Calculated properties

| Formula | System | Functional | Remark | Unsigned vacuum potential jump ΔV_vac between opposite faces [eV] |
|---|---|---|---|---|
| free-standing HfO2 slab (parent phase: monoclinic P21/c, orientation: (111), cation layers: 5) | 5 H2O adsorbed on each surface per 49 Å² cell | PBEsol on r²SCAN+rVV10 geometries | not checked against measurements; some molecules are loosely bound and turn easily; sensitive to the arrangement of H | 0.01 |